compound	symmetry	method	remark	energy of mixing ΔE_mix (reference states: Mg₂OS and Zn₂OS, both in space group Pmmn) [meV/atom]
ZnMg₃O₂S₂	Pmm2	r2SCAN	doubtful: the cell and its end members may not have kept one structure	-30.13